Relaxed structures from a DFT study of these cases:
- dicarbonyl(cyclopentadienyl)(ethyl)ruthenium adsorbed on wurtzite CoO(0001) with 5.7 bridging OH per nm² (a model of cobalt's native oxide)
- the reaction O-H* + RuCpEt(CO)2 → O-RuEt(CO)2* + CpH (RuCpEt(CO)2 = dicarbonyl(cyclopentadienyl)(ethyl)ruthenium) on wurtzite CoO(0001) with 5.7 bridging OH per nm² (a model of cobalt's native oxide)
- the reaction RuCpEt(CO)2 → C9H9O2Ru* + H* (by C-H scission; RuCpEt(CO)2 = dicarbonyl(cyclopentadienyl)(ethyl)ruthenium) on wurtzite CoO(0001) with 5.7 bridging OH per nm² (a model of cobalt's native oxide)
- the reaction O-H* + RuCpEt(CO)2 → O-Ru(C5H5)(CO)2* + C2H6 (RuCpEt(CO)2 = dicarbonyl(cyclopentadienyl)(ethyl)ruthenium) on wurtzite CoO(0001) with 5.7 bridging OH per nm² (a model of cobalt's native oxide)
- the reaction RuCpEt(CO)2 → Ru(C5H5)Et(CO)* + CO (RuCpEt(CO)2 = dicarbonyl(cyclopentadienyl)(ethyl)ruthenium) on wurtzite CoO(0001) with 5.7 bridging OH per nm² (a model of cobalt's native oxide)
- the reaction RuCpEt(CO)2 → Ru(C5H5)(CO)2* + Et* (RuCpEt(CO)2 = dicarbonyl(cyclopentadienyl)(ethyl)ruthenium) on wurtzite CoO(0001) with 5.7 bridging OH per nm² (a model of cobalt's native oxide)

They can include metastable forms and reference structures, such as a clean host or a free molecule. Learned potentials proposed many of the starting structures, and made any amorphous part.

A slab (C4Co48H20O58Ru), relaxed in r2SCAN+rVV10 with the first 40 atoms held:
131
Lattice="12.7368 0 0 -6.3684 11.0304 0 0 0 30" pbc="T T F"
H 1.754 0.906 6.001
H 8.122 0.905 6.001
H 0.161 3.662 6
H 6.529 3.664 6.001
H -1.429 6.42 6.001
H 4.937 6.42 6.001
H -3.023 9.176 6.001
H 3.343 9.178 6.001
O 1.616 0.842 6.953
O 7.983 0.842 6.953
O 4.662 0.851 7.036
O 11.029 0.853 7.035
O 0.023 3.598 6.952
O 3.07 3.609 7.035
O 6.391 3.6 6.953
O 9.437 3.61 7.036
O -1.568 6.356 6.953
O 1.477 6.366 7.036
O 4.799 6.357 6.953
O 7.845 6.368 7.035
O -3.161 9.113 6.953
O -0.115 9.124 7.035
O 3.206 9.114 6.953
O 6.253 9.126 7.036
Co -0.131 1.685 7.573
Co 6.238 1.686 7.574
Co -1.722 4.443 7.574
Co 4.645 4.444 7.574
Co -3.314 7.199 7.574
Co 3.053 7.201 7.574
Co -4.906 9.958 7.574
Co 1.46 9.959 7.574
Co 3.228 1.888 7.74
Co 9.595 1.89 7.74
Co 1.635 4.645 7.739
Co 8.002 4.647 7.74
Co 0.044 7.403 7.741
Co 6.411 7.405 7.74
Co -1.55 10.16 7.74
Co 4.818 10.162 7.739
O 6.318 1.773 9.524
O -0.083 1.902 9.513
O -1.663 4.648 9.524
O 4.792 4.563 9.498
O 3.155 7.296 9.52
O -3.25 7.405 9.514
O -4.858 10.138 9.503
O 1.573 10.054 9.516
O 3.258 1.811 9.689
O 9.529 1.918 9.701
O 1.636 4.561 9.703
O 7.966 4.674 9.703
O 0.065 7.316 9.712
O 6.375 7.426 9.698
O -1.527 10.097 9.713
O 4.753 10.187 9.699
Co 1.544 0.972 10.041
Co 7.931 0.873 10.132
Co 6.374 3.624 10.132
Co 4.771 6.402 10.131
Co -3.239 9.253 10.124
Co -0.07 3.744 10.165
Co -1.652 6.496 10.152
Co 3.166 9.138 10.16
Co 3.259 3.659 10.343
Co 11.113 1.003 10.371
Co 9.542 3.762 10.407
Co 1.647 6.39 10.419
Co 7.957 6.519 10.4
Co 0.052 9.157 10.401
Co 6.336 9.269 10.377
Co 4.807 0.894 10.459
O 1.497 0.992 11.94
O 8.001 0.686 12.034
O 6.48 3.433 12.032
O 4.862 6.215 12.03
O -3.331 9.36 12.037
O -0.134 3.8 12.108
O -1.74 6.585 12.073
O 3.249 8.952 12.065
O 3.377 3.616 12.296
O 11.098 1.072 12.366
O 9.524 3.814 12.408
O 1.719 6.278 12.425
O 7.927 6.583 12.396
O 0.102 9.067 12.402
O 6.27 9.311 12.367
O 4.792 0.841 12.474
Co 0.039 1.973 12.684
Co 5.015 4.473 12.835
Co -4.855 10.29 12.762
Co 6.519 1.689 12.862
Co 9.36 1.895 12.888
Co 1.622 4.352 12.886
Co 7.809 4.661 12.882
Co -1.607 4.811 12.883
Co -0.001 7.16 12.883
Co 3.39 7.205 12.877
Co 6.202 7.409 12.888
Co -3.205 7.592 12.854
Co -1.621 9.954 12.882
Co 1.769 9.978 12.857
Co 4.592 10.19 12.913
Co 3.062 1.791 13.01
O 1.466 2.714 13.987
O 6.375 4.762 14.249
O 3.142 10.327 14.246
O 2.377 0.201 14.321
O 7.924 1.973 14.251
O -0.633 5.874 14.258
O 4.786 7.483 14.268
O -2.28 8.673 14.258
H 9.372 0.036 14.85
H 6.234 5.511 14.84
H 7.822 2.704 14.87
H -0.075 5.475 14.931
H -1.706 8.208 14.876
H 4.722 8.188 14.923
H -3.466 10.644 14.882
Ru 0.657 1.212 15.147
C -0.843 2.131 15.636
O 10.92 2.705 15.886
C 6.331 10.697 15.87
O 5.892 9.703 16.274
H 2.12 2.659 16.65
H 2.569 0.954 16.878
C 1.736 1.664 16.894
C 1.011 1.641 18.216
H 0.179 2.346 18.235
H 0.615 0.651 18.446
H 1.69 1.919 19.032

A slab (C4Co48H20O58Ru), relaxed in r2SCAN+rVV10 with the first 40 atoms held:
131
Lattice="12.7368 0 0 -6.3684 11.0304 0 0 0 30" pbc="T T F"
H 1.754 0.906 6.001
H 8.122 0.905 6.001
H 0.161 3.662 6
H 6.529 3.664 6.001
H -1.429 6.42 6.001
H 4.937 6.42 6.001
H -3.023 9.176 6.001
H 3.343 9.178 6.001
O 1.616 0.842 6.953
O 7.983 0.842 6.953
O 4.662 0.851 7.036
O 11.029 0.853 7.035
O 0.023 3.598 6.952
O 3.07 3.609 7.035
O 6.391 3.6 6.953
O 9.437 3.61 7.036
O -1.568 6.356 6.953
O 1.477 6.366 7.036
O 4.799 6.357 6.953
O 7.845 6.368 7.035
O -3.161 9.113 6.953
O -0.115 9.124 7.035
O 3.206 9.114 6.953
O 6.253 9.126 7.036
Co -0.131 1.685 7.573
Co 6.238 1.686 7.574
Co -1.722 4.443 7.574
Co 4.645 4.444 7.574
Co -3.314 7.199 7.574
Co 3.053 7.201 7.574
Co -4.906 9.958 7.574
Co 1.46 9.959 7.574
Co 3.228 1.888 7.74
Co 9.595 1.89 7.74
Co 1.635 4.645 7.739
Co 8.002 4.647 7.74
Co 0.044 7.403 7.741
Co 6.411 7.405 7.74
Co -1.55 10.16 7.74
Co 4.818 10.162 7.739
O 6.319 1.773 9.524
O -0.083 1.901 9.513
O -1.664 4.649 9.523
O 4.793 4.563 9.498
O 3.156 7.296 9.52
O -3.25 7.405 9.515
O -4.859 10.138 9.502
O 1.573 10.054 9.516
O 3.257 1.81 9.689
O 9.53 1.918 9.702
O 1.636 4.561 9.703
O 7.966 4.674 9.703
O 0.065 7.316 9.711
O 6.375 7.426 9.699
O -1.527 10.096 9.713
O 4.754 10.187 9.7
Co 1.543 0.971 10.041
Co 7.932 0.873 10.133
Co 6.374 3.624 10.133
Co 4.772 6.402 10.132
Co -3.24 9.254 10.125
Co -0.071 3.744 10.163
Co -1.653 6.497 10.152
Co 3.167 9.138 10.159
Co 3.26 3.659 10.34
Co 11.114 1.003 10.374
Co 9.542 3.762 10.406
Co 1.647 6.391 10.417
Co 7.957 6.519 10.4
Co 0.052 9.158 10.4
Co 6.337 9.269 10.379
Co 4.808 0.894 10.457
O 1.493 0.992 11.939
O 8.002 0.686 12.036
O 6.481 3.433 12.033
O 4.863 6.213 12.031
O -3.332 9.361 12.038
O -0.136 3.797 12.106
O -1.74 6.584 12.073
O 3.248 8.95 12.064
O 3.378 3.616 12.294
O 11.099 1.071 12.369
O 9.524 3.814 12.407
O 1.719 6.279 12.423
O 7.926 6.583 12.397
O 0.101 9.067 12.401
O 6.271 9.311 12.369
O 4.794 0.841 12.473
Co 0.038 1.972 12.695
Co 5.016 4.472 12.837
Co -4.855 10.291 12.766
Co 6.521 1.69 12.864
Co 9.362 1.896 12.886
Co 1.622 4.355 12.878
Co 7.809 4.662 12.883
Co -1.606 4.81 12.882
Co -0.001 7.16 12.883
Co 3.39 7.204 12.878
Co 6.202 7.409 12.889
Co -3.205 7.593 12.854
Co -1.622 9.954 12.881
Co 1.768 9.977 12.856
Co 4.591 10.189 12.912
Co 3.063 1.79 13.002
O 1.459 2.716 13.973
O 3.141 10.324 14.245
O 2.38 0.21 14.321
O 7.928 1.978 14.252
O 6.375 4.758 14.251
O -0.633 5.873 14.256
O 4.785 7.483 14.269
O -2.28 8.674 14.258
H 6.233 5.506 14.843
H 9.373 0.03 14.852
H 7.822 2.712 14.868
H -0.077 5.474 14.932
H -1.706 8.21 14.877
H 4.72 8.189 14.922
H -3.459 10.659 14.884
Ru 0.683 1.233 15.176
C -0.771 2.183 15.74
C 6.318 10.723 15.864
H 3.256 2.817 16.057
O 11.031 2.784 16.061
O 5.855 9.734 16.25
H 1.898 3.67 16.783
C 2.555 2.804 16.894
H 2.443 0.641 17.025
C 1.776 1.507 16.965
H 1.111 1.48 17.827
H 3.133 2.946 17.815

A slab (Co48H16O56), relaxed in r2SCAN+rVV10 with the first 40 atoms held:
120
Lattice="12.7368 0 0 -6.3684 11.0304 0 0 0 30" pbc="T T F"
H 1.754 0.906 6.001
H 8.122 0.905 6.001
H 0.161 3.662 6
H 6.529 3.664 6.001
H -1.429 6.42 6.001
H 4.937 6.42 6.001
H -3.023 9.176 6.001
H 3.343 9.178 6.001
O 1.616 0.842 6.953
O 7.983 0.842 6.953
O 4.662 0.851 7.036
O 11.029 0.853 7.035
O 0.023 3.598 6.952
O 3.07 3.609 7.035
O 6.391 3.6 6.953
O 9.437 3.61 7.036
O -1.568 6.356 6.953
O 1.477 6.366 7.036
O 4.799 6.357 6.953
O 7.845 6.368 7.035
O -3.161 9.113 6.953
O -0.115 9.124 7.035
O 3.206 9.114 6.953
O 6.253 9.126 7.036
Co -0.131 1.685 7.573
Co 6.238 1.686 7.574
Co -1.722 4.443 7.574
Co 4.645 4.444 7.574
Co -3.314 7.199 7.574
Co 3.053 7.201 7.574
Co -4.906 9.958 7.574
Co 1.46 9.959 7.574
Co 3.228 1.888 7.74
Co 9.595 1.89 7.74
Co 1.635 4.645 7.739
Co 8.002 4.647 7.74
Co 0.044 7.403 7.741
Co 6.411 7.405 7.74
Co -1.55 10.16 7.74
Co 4.818 10.162 7.739
O 6.366 1.78 9.504
O -0.062 1.88 9.52
O 4.74 4.553 9.518
O -1.683 4.679 9.525
O 3.15 7.28 9.52
O -3.263 7.428 9.519
O 1.586 10.045 9.515
O -4.826 10.134 9.529
O 3.197 1.801 9.699
O 9.545 1.906 9.701
O 1.63 4.554 9.7
O 7.944 4.627 9.679
O 0.029 7.28 9.72
O 6.31 7.438 9.677
O -1.525 10.073 9.699
O 4.759 10.188 9.691
Co 7.958 0.862 10.141
Co 6.335 3.629 10.125
Co -0.088 3.733 10.132
Co 3.189 9.125 10.137
Co 1.511 0.937 10.198
Co 4.754 6.389 10.196
Co -1.699 6.506 10.217
Co -3.246 9.25 10.209
Co 4.812 0.915 10.328
Co 7.901 6.499 10.275
Co 0.071 9.123 10.344
Co 11.136 0.998 10.389
Co 3.22 3.642 10.384
Co 9.536 3.752 10.386
Co 1.636 6.383 10.41
Co 6.347 9.277 10.396
O 8.015 0.651 12.046
O 6.395 3.416 12.023
O -0.186 3.83 12.049
O 3.267 8.937 12.042
O 1.423 0.955 12.119
O 4.88 6.223 12.093
O 7.831 6.448 12.217
O -1.825 6.684 12.161
O -3.152 9.384 12.157
O 4.873 0.862 12.321
O 6.311 9.361 12.338
O 11.077 1.069 12.382
O 3.284 3.555 12.376
O 9.49 3.807 12.38
O 1.707 6.305 12.41
O 0.172 9.005 12.416
Co -1.419 9.994 12.522
Co 6.554 1.697 12.838
Co -0.027 2.039 12.829
Co 7.754 4.615 12.844
Co -1.655 4.832 12.834
Co -3.431 7.547 12.798
Co 4.633 10.171 12.85
Co 3.131 1.658 12.866
Co 9.364 1.897 12.862
Co 1.557 4.398 12.871
Co 4.952 4.463 12.852
Co -0.028 7.118 12.931
Co 3.393 7.206 12.886
Co 1.844 9.957 12.881
Co 6.282 7.443 13.027
Co -4.775 10.25 13.083
O -4.729 8.353 14.112
O 7.926 1.99 14.241
O 0.952 3.074 14.22
O -0.639 5.786 14.239
O 2.629 0.448 14.339
O 6.348 4.705 14.26
O 4.737 7.55 14.301
O 3.22 10.271 14.269
H 9.463 0.002 14.846
H 1.54 2.576 14.8
H 7.785 2.747 14.822
H -0.061 5.274 14.816
H 3.316 0.095 14.912
H 6.234 5.443 14.869
H 4.572 8.302 14.882
H -4.651 8.299 15.067

A slab (C9Co48H26O58Ru), relaxed in r2SCAN+rVV10 with the first 40 atoms held:
142
Lattice="12.7368 0 0 -6.3684 11.0304 0 0 0 30" pbc="T T F"
H 1.754 0.906 6.001
H 8.122 0.905 6.001
H 0.161 3.662 6
H 6.529 3.664 6.001
H -1.429 6.42 6.001
H 4.937 6.42 6.001
H -3.023 9.176 6.001
H 3.343 9.178 6.001
O 1.616 0.842 6.953
O 7.983 0.842 6.953
O 4.662 0.851 7.036
O 11.029 0.853 7.035
O 0.023 3.598 6.952
O 3.07 3.609 7.035
O 6.391 3.6 6.953
O 9.437 3.61 7.036
O -1.568 6.356 6.953
O 1.477 6.366 7.036
O 4.799 6.357 6.953
O 7.845 6.368 7.035
O -3.161 9.113 6.953
O -0.115 9.124 7.035
O 3.206 9.114 6.953
O 6.253 9.126 7.036
Co -0.131 1.685 7.573
Co 6.238 1.686 7.574
Co -1.722 4.443 7.574
Co 4.645 4.444 7.574
Co -3.314 7.199 7.574
Co 3.053 7.201 7.574
Co -4.906 9.958 7.574
Co 1.46 9.959 7.574
Co 3.228 1.888 7.74
Co 9.595 1.89 7.74
Co 1.635 4.645 7.739
Co 8.002 4.647 7.74
Co 0.044 7.403 7.741
Co 6.411 7.405 7.74
Co -1.55 10.16 7.74
Co 4.818 10.162 7.739
O -0.065 1.844 9.506
O 6.343 1.788 9.507
O 4.699 4.555 9.518
O -1.672 4.673 9.526
O 3.129 7.272 9.525
O -3.223 7.414 9.54
O 1.571 10.042 9.514
O -4.771 10.069 9.537
O 3.184 1.84 9.695
O 9.539 1.896 9.69
O 1.625 4.586 9.7
O 7.931 4.646 9.671
O 0.029 7.318 9.729
O 6.325 7.407 9.677
O -1.55 10.1 9.704
O 4.766 10.158 9.689
Co 1.527 0.896 10.13
Co 7.944 0.863 10.121
Co -0.066 3.706 10.083
Co 6.312 3.65 10.091
Co 3.177 9.119 10.137
Co 4.743 6.391 10.19
Co -1.669 6.491 10.241
Co 4.779 0.926 10.324
Co 9.52 3.748 10.339
Co 7.926 6.509 10.311
Co -3.198 9.214 10.304
Co 11.125 0.972 10.371
Co 3.187 3.668 10.434
Co 0.031 9.166 10.365
Co 6.365 9.246 10.381
Co 1.618 6.396 10.45
O 7.972 0.667 12.023
O 1.441 0.85 12.034
O 6.37 3.498 11.987
O -0.135 3.669 11.985
O 3.245 8.912 12.039
O 4.885 6.241 12.084
O -1.69 6.524 12.217
O -2.893 9.297 12.239
O 4.757 0.986 12.303
O 9.435 3.779 12.321
O 7.955 6.508 12.252
O 6.33 9.316 12.319
O 11.024 1.017 12.351
O 3.193 3.615 12.428
O 0.116 9.117 12.365
O 1.631 6.318 12.462
Co 6.503 1.755 12.745
Co -1.635 4.613 12.74
Co -0.031 1.886 12.763
Co 9.326 1.879 12.847
Co 4.903 4.482 12.848
Co 7.746 4.669 12.823
Co 4.646 10.12 12.837
Co 3.007 1.708 12.902
Co 3.373 7.185 12.903
Co -0.022 7.276 12.915
Co 1.832 9.966 12.859
Co -1.32 10.268 12.877
Co 1.433 4.408 13.046
Co 6.324 7.414 13.048
Co -3.217 7.513 12.958
Co -4.689 10.139 12.971
O -4.701 8.293 14.088
O 7.849 2.09 14.176
O 0.999 2.774 14.197
O 6.338 4.73 14.241
O 3.232 10.284 14.229
O 2.542 0.353 14.29
O -0.459 5.003 14.275
O 4.745 7.522 14.29
H 0.559 10.894 14.44
C -0.509 10.719 14.635
H 7.638 2.876 14.698
H 1.527 2.202 14.77
H 3.148 11.019 14.845
H -0.343 4.232 14.856
H 6.22 5.441 14.881
H 4.565 8.239 14.909
H -3.199 11.024 14.922
H 5.008 1.688 14.979
C 0.32 7.513 15.018
H -4.598 8.494 15.023
H -0.576 9.745 15.118
Ru -1.357 6.676 15.187
O 1.364 7.94 15.327
H 9.33 3.541 15.409
C 5.333 0.795 15.528
C -2.2 8.158 15.834
C 10.018 4.083 16.042
H 4.502 0.465 16.154
H 6.127 1.131 16.202
O -2.771 9.054 16.305
H -1.142 2.568 16.401
C -2.851 5.443 16.441
H 8.954 5.992 16.437
C -1.527 3.564 16.572
C -1.693 5.759 17.24
C -0.89 4.579 17.294
H 0.063 4.501 17.798
H -1.626 6.565 17.956

A slab (C7Co48H20O58Ru), relaxed in r2SCAN+rVV10 with the first 40 atoms held:
134
Lattice="12.7368 0 0 -6.3684 11.0304 0 0 0 30" pbc="T T F"
H 1.754 0.906 6.001
H 8.122 0.905 6.001
H 0.161 3.662 6
H 6.529 3.664 6.001
H -1.429 6.42 6.001
H 4.937 6.42 6.001
H -3.023 9.176 6.001
H 3.343 9.178 6.001
O 1.616 0.842 6.953
O 7.983 0.842 6.953
O 4.662 0.851 7.036
O 11.029 0.853 7.035
O 0.023 3.598 6.952
O 3.07 3.609 7.035
O 6.391 3.6 6.953
O 9.437 3.61 7.036
O -1.568 6.356 6.953
O 1.477 6.366 7.036
O 4.799 6.357 6.953
O 7.845 6.368 7.035
O -3.161 9.113 6.953
O -0.115 9.124 7.035
O 3.206 9.114 6.953
O 6.253 9.126 7.036
Co -0.131 1.685 7.573
Co 6.238 1.686 7.574
Co -1.722 4.443 7.574
Co 4.645 4.444 7.574
Co -3.314 7.199 7.574
Co 3.053 7.201 7.574
Co -4.906 9.958 7.574
Co 1.46 9.959 7.574
Co 3.228 1.888 7.74
Co 9.595 1.89 7.74
Co 1.635 4.645 7.739
Co 8.002 4.647 7.74
Co 0.044 7.403 7.741
Co 6.411 7.405 7.74
Co -1.55 10.16 7.74
Co 4.818 10.162 7.739
O 6.324 1.794 9.505
O -0.058 1.917 9.499
O -1.687 4.643 9.519
O 4.757 4.554 9.516
O 3.166 7.302 9.523
O -3.267 7.41 9.515
O 1.576 10.048 9.516
O -4.867 10.166 9.516
O 3.239 1.808 9.699
O 9.556 1.922 9.69
O 1.664 4.566 9.704
O 7.973 4.671 9.709
O 0.053 7.302 9.705
O 6.358 7.434 9.709
O -1.538 10.062 9.701
O 4.766 10.18 9.701
Co 7.95 0.891 10.058
Co 1.523 0.983 10.135
Co 6.363 3.643 10.114
Co -0.066 3.76 10.128
Co -1.671 6.491 10.143
Co -3.265 9.257 10.142
Co 4.767 6.394 10.159
Co 3.179 9.141 10.153
Co 4.812 0.871 10.379
Co 11.153 1.013 10.355
Co 3.243 3.642 10.4
Co 9.543 3.746 10.436
Co 1.645 6.398 10.407
Co 7.946 6.52 10.397
Co 0.047 9.14 10.387
Co 6.349 9.28 10.414
O 7.989 0.756 11.957
O 1.449 1.083 12.046
O 6.469 3.444 12.018
O -0.129 3.874 12.041
O 4.855 6.193 12.068
O -1.765 6.567 12.06
O 3.273 8.965 12.08
O -3.362 9.34 12.055
O 11.169 1.094 12.316
O 4.864 0.769 12.372
O 3.33 3.554 12.398
O 9.499 3.732 12.441
O 1.718 6.326 12.408
O 7.895 6.568 12.402
O 0.12 9.048 12.382
O 6.297 9.35 12.42
Co 1.777 10.029 12.706
Co 6.519 1.678 12.766
Co -0.003 2.097 12.83
Co 3.162 1.655 12.889
Co 1.602 4.425 12.88
Co 5.008 4.437 12.86
Co 7.813 4.65 12.857
Co -1.636 4.785 12.857
Co -0.038 7.15 12.905
Co 3.386 7.214 12.885
Co 6.194 7.436 12.888
Co -3.224 7.561 12.859
Co -1.629 9.905 12.893
Co 4.586 10.236 12.886
Co -4.813 10.346 12.868
Co 9.409 1.782 12.963
O 3.075 10.906 13.985
O 2.535 0.366 14.247
O 0.969 3.12 14.232
O -0.646 5.822 14.238
O -2.258 8.605 14.225
O 6.411 4.628 14.287
O 4.779 7.482 14.286
O 7.775 1.959 14.377
H 0.376 10.134 14.56
H 1.536 2.626 14.835
H 7.512 2.787 14.81
H -0.069 5.333 14.834
H 6.301 5.348 14.917
H -1.723 8.238 14.938
H -3.231 10.958 14.862
H 4.713 8.135 14.99
H 5.371 1.292 15.401
C 0.29 10.455 15.613
Ru 8.53 0.429 15.711
C 5.529 0.343 15.897
C 0.084 9.324 16.541
H 0.718 8.449 16.58
C 2.977 10.133 16.667
C -1.583 10.849 16.902
O 3.524 9.282 17.22
C 7.98 1.26 17.276
C -1.011 9.571 17.298
H 3.92 0.277 17.362
H -1.406 8.933 18.077
O 7.705 1.802 18.253

A slab (C7Co48H20O58Ru), relaxed in r2SCAN+rVV10 with the first 40 atoms held:
134
Lattice="12.7368 0 0 -6.3684 11.0304 0 0 0 30" pbc="T T F"
H 1.754 0.906 6.001
H 8.122 0.905 6.001
H 0.161 3.662 6
H 6.529 3.664 6.001
H -1.429 6.42 6.001
H 4.937 6.42 6.001
H -3.023 9.176 6.001
H 3.343 9.178 6.001
O 1.616 0.842 6.953
O 7.983 0.842 6.953
O 4.662 0.851 7.036
O 11.029 0.853 7.035
O 0.023 3.598 6.952
O 3.07 3.609 7.035
O 6.391 3.6 6.953
O 9.437 3.61 7.036
O -1.568 6.356 6.953
O 1.477 6.366 7.036
O 4.799 6.357 6.953
O 7.845 6.368 7.035
O -3.161 9.113 6.953
O -0.115 9.124 7.035
O 3.206 9.114 6.953
O 6.253 9.126 7.036
Co -0.131 1.685 7.573
Co 6.238 1.686 7.574
Co -1.722 4.443 7.574
Co 4.645 4.444 7.574
Co -3.314 7.199 7.574
Co 3.053 7.201 7.574
Co -4.906 9.958 7.574
Co 1.46 9.959 7.574
Co 3.228 1.888 7.74
Co 9.595 1.89 7.74
Co 1.635 4.645 7.739
Co 8.002 4.647 7.74
Co 0.044 7.403 7.741
Co 6.411 7.405 7.74
Co -1.55 10.16 7.74
Co 4.818 10.162 7.739
O 6.323 1.793 9.505
O -0.057 1.92 9.498
O -1.689 4.643 9.52
O 4.757 4.554 9.516
O 3.165 7.303 9.523
O -3.267 7.41 9.515
O 1.575 10.048 9.517
O -4.867 10.166 9.516
O 3.24 1.809 9.699
O 9.555 1.922 9.69
O 1.664 4.567 9.703
O 7.972 4.67 9.709
O 0.052 7.303 9.705
O 6.359 7.433 9.709
O -1.538 10.061 9.701
O 4.764 10.178 9.701
Co 7.949 0.891 10.06
Co 1.523 0.985 10.134
Co 6.362 3.643 10.114
Co -0.067 3.762 10.128
Co -1.671 6.49 10.143
Co -3.265 9.256 10.142
Co 4.767 6.394 10.158
Co 3.178 9.141 10.158
Co 11.154 1.013 10.349
Co 4.811 0.87 10.379
Co 3.243 3.643 10.399
Co 9.541 3.746 10.438
Co 1.644 6.399 10.406
Co 7.946 6.519 10.397
Co 0.047 9.141 10.39
Co 6.349 9.28 10.412
O 7.987 0.758 11.96
O 1.448 1.083 12.044
O 6.467 3.444 12.018
O -0.13 3.877 12.041
O 4.853 6.194 12.066
O -1.764 6.569 12.06
O 3.269 8.967 12.086
O -3.363 9.34 12.055
O 11.173 1.095 12.308
O 4.86 0.769 12.372
O 3.328 3.556 12.397
O 9.498 3.732 12.444
O 1.718 6.329 12.408
O 7.895 6.565 12.402
O 0.122 9.053 12.387
O 6.299 9.348 12.418
Co 1.777 10.034 12.714
Co 6.516 1.678 12.767
Co -0.003 2.099 12.827
Co 3.159 1.657 12.889
Co 1.601 4.427 12.88
Co 5.006 4.438 12.859
Co 7.811 4.647 12.861
Co -1.637 4.787 12.857
Co -0.037 7.153 12.904
Co 3.386 7.214 12.887
Co 6.194 7.434 12.888
Co -3.225 7.56 12.858
Co -1.633 9.905 12.895
Co 4.592 10.238 12.88
Co -4.813 10.347 12.868
Co 9.414 1.782 12.964
O 3.087 10.92 13.979
O 2.529 0.37 14.247
O 0.968 3.122 14.23
O -0.646 5.826 14.238
O -2.263 8.604 14.226
O 6.405 4.63 14.287
O 4.781 7.479 14.286
O 7.765 1.949 14.38
H 0.317 10.096 14.575
H 1.535 2.627 14.832
H 7.5 2.772 14.822
H -0.069 5.338 14.836
H 6.293 5.352 14.915
H -1.732 8.233 14.94
H -3.238 10.968 14.868
H 4.716 8.128 14.994
H 5.352 1.303 15.352
C 0.239 10.45 15.617
Ru 8.5 0.395 15.693
C 5.497 0.368 15.877
H 0.633 8.468 16.645
C 0.016 9.354 16.581
C 2.935 10.078 16.63
C -1.618 10.921 16.903
O 3.478 9.214 17.167
C 7.966 1.213 17.268
C -1.069 9.646 17.337
H 3.896 0.381 17.353
H -1.47 9.042 18.14
O 7.702 1.747 18.253

A slab (C8Co48H26O57Ru), relaxed in r2SCAN+rVV10 with the first 40 atoms held:
140
Lattice="12.7368 0 0 -6.3684 11.0304 0 0 0 30" pbc="T T F"
H 1.754 0.906 6.001
H 8.122 0.905 6.001
H 0.161 3.662 6
H 6.529 3.664 6.001
H -1.429 6.42 6.001
H 4.937 6.42 6.001
H -3.023 9.176 6.001
H 3.343 9.178 6.001
O 1.616 0.842 6.953
O 7.983 0.842 6.953
O 4.662 0.851 7.036
O 11.029 0.853 7.035
O 0.023 3.598 6.952
O 3.07 3.609 7.035
O 6.391 3.6 6.953
O 9.437 3.61 7.036
O -1.568 6.356 6.953
O 1.477 6.366 7.036
O 4.799 6.357 6.953
O 7.845 6.368 7.035
O -3.161 9.113 6.953
O -0.115 9.124 7.035
O 3.206 9.114 6.953
O 6.253 9.126 7.036
Co -0.131 1.685 7.573
Co 6.238 1.686 7.574
Co -1.722 4.443 7.574
Co 4.645 4.444 7.574
Co -3.314 7.199 7.574
Co 3.053 7.201 7.574
Co -4.906 9.958 7.574
Co 1.46 9.959 7.574
Co 3.228 1.888 7.74
Co 9.595 1.89 7.74
Co 1.635 4.645 7.739
Co 8.002 4.647 7.74
Co 0.044 7.403 7.741
Co 6.411 7.405 7.74
Co -1.55 10.16 7.74
Co 4.818 10.162 7.739
O -0.047 1.847 9.513
O 6.372 1.781 9.527
O -1.66 4.589 9.525
O 4.734 4.56 9.497
O 3.127 7.315 9.502
O -3.238 7.351 9.517
O -4.815 10.12 9.513
O 1.549 10.127 9.537
O 3.231 1.839 9.693
O 9.539 1.878 9.724
O 1.604 4.612 9.697
O 7.983 4.646 9.702
O 0.035 7.377 9.704
O 6.39 7.401 9.696
O -1.549 10.108 9.699
O 4.789 10.156 9.694
Co 1.562 0.942 10.13
Co 6.348 3.65 10.076
Co -1.623 6.446 10.123
Co 4.748 6.415 10.073
Co -3.212 9.201 10.128
Co 3.146 9.168 10.079
Co -0.045 3.69 10.155
Co 7.942 0.898 10.287
Co 4.811 0.917 10.389
Co 11.146 0.974 10.372
Co 3.189 3.684 10.372
Co 9.544 3.719 10.424
Co 1.602 6.443 10.423
Co 7.961 6.481 10.404
Co 0.028 9.206 10.43
Co 6.379 9.244 10.37
O 1.537 0.873 12.047
O 6.324 3.536 11.979
O 4.786 6.253 11.969
O -1.648 6.411 12.043
O 3.203 8.958 11.978
O -3.223 9.147 12.049
O -0.103 3.622 12.072
O 8.031 0.82 12.264
O 3.151 3.641 12.327
O 4.784 0.876 12.36
O 11.124 0.962 12.363
O 9.463 3.745 12.437
O 1.6 6.411 12.394
O 7.898 6.502 12.405
O 0.071 9.203 12.413
O 6.347 9.253 12.368
Co 6.412 1.795 12.786
Co 0.061 1.859 12.83
Co 4.805 4.501 12.754
Co -1.577 4.65 12.78
Co 3.309 7.215 12.811
Co -3.147 7.38 12.768
Co -4.713 10.142 12.761
Co 4.626 10.081 12.795
Co 7.715 4.595 12.931
Co 6.169 7.351 12.866
Co 1.793 9.99 12.85
Co 3.068 1.766 13.017
Co 9.501 1.874 13.03
Co 1.443 4.513 13.032
Co -0.109 7.297 13.042
Co -1.689 10.037 13.035
O 1.492 2.657 14.108
O -0.205 5.424 14.098
O -1.765 8.169 14.093
O -3.347 10.912 14.1
O 6.075 4.939 14.223
O 4.705 7.49 14.239
O 3.272 10.087 14.242
O 7.319 2.696 14.321
H 6.776 3.441 14.666
H 5.819 5.719 14.735
H 4.539 8.292 14.75
H 3.229 10.867 14.809
O -1.233 2.357 15.027
H 1.249 2.617 15.036
H 8.976 4.581 15.012
H -0.34 5.334 15.045
H -1.87 8.135 15.046
H -3.501 10.904 15.048
C 10.334 2.177 15.099
Ru 8.646 2.059 15.788
C 9.018 4.161 16.029
H 1.537 10.062 16.008
H 5.913 0.774 16.402
H 10.044 4.308 16.379
H 7.017 4.772 16.647
C 1.584 10.967 16.592
C 6.904 0.84 16.83
C 8.06 4.919 16.933
H 8.257 5.998 16.879
C 9.122 0.469 17.234
H 3.725 11.028 17.258
C 7.375 1.908 17.641
C 8.762 1.671 17.919
H 6.785 2.735 17.999
H 8.169 4.627 17.98
H 9.397 2.259 18.562
